{"formula": "Pb2Sn8Se5Te5", "sg": "P1, no. 1", "case": "neutral Te vacancy (V_{Te}) (site 3 of 5), relative to the pure elements, supercell of 40 atoms", "xc": "HSE", "remark": "doubtful: it includes the strain energy of another functional's geometry", "formation energy [eV]": 1.82}
{"formula": "ScHfZr6", "sg": "Amm2, no. 38", "case": "neutral Hf vacancy (V_{Hf}), relative to the pure elements, supercell of 32 atoms", "xc": "r²SCAN", "formation energy [eV]": 2.63}
{"formula": "La4NiGa3", "sg": "Pmm2", "case": "neutral La vacancy (17-fold site), 32-atom cell, from the pure elements", "xc": "r²SCAN+rVV10", "remark": "doubtful: it includes the strain energy of another functional's geometry", "formation energy [eV]": 2.76}
{"formula": "TaNb2Mo3", "sg": "Pmma, no. 51", "case": "neutral Nb on the Ta site (Nb_{Ta}), relative to the pure elements, supercell of 24 atoms", "xc": "optB88-vdW", "remark": "doubtful: it includes the strain energy of another functional's geometry", "formation energy [eV]": 0.03}
{"formula": "Au3InBi2", "sg": "Cmcm", "xc": "PET-OMat-S (machine-learned potential)", "volume [Å³ per atom]": 25.3}
{"formula": "PbCdSn2Se3S", "sg": "Cm, no. 8", "xc": "CAM-B3LYP", "remark": "doubtful: it includes the strain energy of another functional's geometry", "energy of mixing from PbCdSn2Se4 and PbCdSn2S4 in the C2/m structure [meV/atom]": 2.398}
{"formula": "Ba2MgO3", "sg": "C2/c", "xc": "r²SCAN", "formation energy [eV per atom]": -2.80}
{"formula": "Ag2Te2S", "sg": "C2/m", "xc": "r²SCAN", "mean distance from Te to its nearest neighbour [Å]": 2.584}